compound & symmetry & case & method & remark & result \\
\hline
VSe & Cmcm & substitutional sodium on the vanadium site, site fraction 1/16 & PBEsol+DMFT & - & maximum dynamically screened moment of a d shell in the paramagnetic state 2.917 μB; maximum equal-time d-shell moment 3.068 μB \\
Cr3CN & Cmcm & P substituting for N, 1 in 6 & PBEsol+DMFT & - & maximum dynamically screened moment of a d shell in the paramagnetic state 0.437 μB; maximum equal-time d-shell moment 2.015 μB \\
CoNi4 & I4/m & (110) surface, 7.8 Å film & PBEsol+DMFT & - & maximum dynamically screened moment of a d shell in the paramagnetic state 1.325 μB; maximum equal-time d-shell moment 1.764 μB; mass enhancement m*/m 3.044 \\
CaPd3Al2 & P6/mmm & - & PBEsol+DMFT & - & maximum dynamically screened moment of a d shell in the paramagnetic state 0.016 μB; maximum equal-time d-shell moment 0.631 μB; mass enhancement m*/m 1.008 \\
LaFeSi2 & Cmcm & - & PBEsol+DMFT & - & maximum dynamically screened moment of a d shell in the paramagnetic state 0.329 μB; maximum equal-time d-shell moment 1.719 μB; mass enhancement m*/m 1.313 \\
CrP4 & - & (001)-oriented film, ~11 Å thick, outermost P replaced by As & PBEsol+DMFT & - & maximum dynamically screened moment of a d shell in the paramagnetic state 1.978 μB; maximum equal-time d-shell moment 2.587 μB \\
CoNi2Cu & R-3m & - & PBEsol+DMFT & - & maximum dynamically screened moment of a d shell in the paramagnetic state 1.011 μB; maximum equal-time d-shell moment 1.672 μB; mass enhancement m*/m 2.370 \\
Mn3Co & Fm-3m & (110) surface plane, d_slab = 4.0 Å & PBEsol+DMFT & - & maximum dynamically screened moment of a d shell in the paramagnetic state 3.893 μB; maximum equal-time d-shell moment 3.971 μB \\
PtPd2Tl & P4/mmm & - & PBEsol+DMFT & - & maximum dynamically screened moment of a d shell in the paramagnetic state 0.036 μB; maximum equal-time d-shell moment 0.713 μB; mass enhancement m*/m 1.036 \\
FeNiAu2 & P4mm & - & PBEsol+DMFT & - & maximum dynamically screened moment of a d shell in the paramagnetic state 2.539 μB; maximum equal-time d-shell moment 2.743 μB \\
γ′-TiCo3 & - & - & PBEsol+DMFT & - & maximum dynamically screened moment of a d shell in the paramagnetic state 0.373 μB; maximum equal-time d-shell moment 1.616 μB; mass enhancement m*/m 1.687 \\
MnAl & Pm-3m & Pd substituting for Al, 1 in 16 & PBEsol+DMFT & - & maximum dynamically screened moment of a d shell in the paramagnetic state 2.746 μB; maximum equal-time d-shell moment 3.089 μB \\
Hf2CrN3 & P-3m1 & - & PBEsol+DMFT & - & maximum dynamically screened moment of a d shell in the paramagnetic state 2.046 μB; maximum equal-time d-shell moment 2.514 μB \\
FeCo7 & Fm-3m & - & PBEsol+DMFT & - & maximum dynamically screened moment of a d shell in the paramagnetic state 1.685 μB; maximum equal-time d-shell moment 2.310 μB \\
W3Al8 & - & (100)-oriented film, ~13 Å thick ({320} of the parent tetragonal lattice), outermost Al replaced by Ti & PBEsol+DMFT & - & maximum dynamically screened moment of a d shell in the paramagnetic state 0.374 μB; maximum equal-time d-shell moment 1.648 μB; mass enhancement m*/m 1.115 \\
Hf2MnFeIr2Al2 & P-4m2 & - & PBEsol+DMFT & - & maximum dynamically screened moment of a d shell in the paramagnetic state 1.333 μB; maximum equal-time d-shell moment 2.178 μB \\
W4Ru3Ir & Fmm2 & - & PBEsol+DMFT & - & maximum dynamically screened moment of a d shell in the paramagnetic state 0.090 μB; maximum equal-time d-shell moment 1.525 μB; mass enhancement m*/m 1.054 \\
Ba3Fe3Si2NbO14 & P321 & B substituting for Si, 1 in 4 & PBEsol+DMFT & not the ground state & maximum dynamically screened moment of a d shell in the paramagnetic state 4.665 μB; maximum equal-time d-shell moment 4.697 μB \\
Co3Ga & Fm-3m & substitutional nickel on the cobalt site (next to 8 Co), site fraction 1/24 & PBEsol+DMFT & - & maximum dynamically screened moment of a d shell in the paramagnetic state 1.699 μB; maximum equal-time d-shell moment 1.919 μB \\
CrAs2 & Cmc2_1 & (110) surface plane, d_slab = 8.8 Å & PBEsol+DMFT & - & maximum dynamically screened moment of a d shell in the paramagnetic state 3.670 μB; maximum equal-time d-shell moment 3.859 μB \\
MgAg2TiSe4 & I-4 & - & PBEsol+DMFT & - & maximum dynamically screened moment of a d shell in the paramagnetic state 0.000 μB; maximum equal-time d-shell moment 1.450 μB \\
ε-TiO & - & substitutional lutetium on the titanium site (3-fold site), site fraction 1/18 & PBEsol+DMFT & - & maximum dynamically screened moment of a d shell in the paramagnetic state 0.050 μB; maximum equal-time d-shell moment 1.488 μB \\
VPd2NiGe2 & P-4m2 & neutral palladium on the vanadium site, 24-site supercell & PBEsol+DMFT & - & maximum dynamically screened moment of a d shell in the paramagnetic state 1.657 μB; maximum equal-time d-shell moment 2.423 μB \\
ScCoCuIn & F-43m & neutral copper vacancy, 32-site supercell & PBEsol+DMFT & doubtful: the cell, or its vacuum, may be too small for this result & maximum dynamically screened moment of a d shell in the paramagnetic state 1.259 μB; maximum equal-time d-shell moment 1.685 μB \\